First-principles data

crystal  space group  system  theory  remark  maximum zone-center phonon frequency (no LO-TO splitting) [cm⁻¹]
HfMoCSi  R3m  -  PET-MAD-S 1.6 (machine-learned potential)  without LO-TO splitting  633
thallium arsenic selenide (Tl$_3$AsSe$_3$)  R3m  +2% biaxial strain in the (10-10) plane  r²SCAN  without LO-TO splitting  243
HfPtS2Se2  P2/m  -  MACE-MPA-0+D3(BJ) (machine-learned potential)  without LO-TO splitting  305
C$_4$Pt$_4$SrY  F222  -  MACE-MPA-0 (machine-learned potential)  doubtful: it relaxed to a cell whose proportions differ from the given one's by over 8%; without LO-TO splitting  512